Computed values

HSE06 run on monoclinic HfO2, Y–Zr defect pair (Y_{Hf}–Zr_{Hf}), charge +1, spin 1, about C1 symmetry, nucleus: Zr with 7 O at 2.00 to 2.27 Å, part of the defect, 3.65 Å from the atom with the most spin (remark: the isotropic part is numerically unsure by about 3 MHz; the isotropic part lacks core polarization) finished: principal ⁹¹Zr hyperfine value (smallest in size) = 0.18 MHz, principal ⁹¹Zr hyperfine value (middle in size) = 0.40 MHz, principal ⁹¹Zr hyperfine value (largest in size) = 0.42 MHz
HSE06 run on m-ZrO2, Zr-site Co, charge +2, spin 5/2, about C1 symmetry, nucleus: Zr with 7 O at 2.02 to 2.28 Å, 3.93 Å from the atom with the most spin (remark: hardly checked against measurements for such a metal; a lower, rearranged state exists; the ground state is unsure; the isotropic part is numerically unsure by about 3 MHz; the isotropic part lacks core polarization) finished: principal ⁹¹Zr hyperfine value (smallest in size) = 3.76 MHz, principal ⁹¹Zr hyperfine value (middle in size) = 4.14 MHz, principal ⁹¹Zr hyperfine value (largest in size) = 4.25 MHz